According to r2SCAN with spin-orbit coupling, Ag3TeI in Pc has a single-axis share of the spin texture at the conduction band minimum in r²SCAN of 65 %, a r2SCAN spin splitting at the conduction band minimum of 25 meV, a r2SCAN spin splitting at the valence band maximum of 51 meV, a r2SCAN Rashba coefficient α_R at the CBM of 0.40 eV Å and a valence-band-edge valley splitting calculated with r²SCAN of 0.000 meV.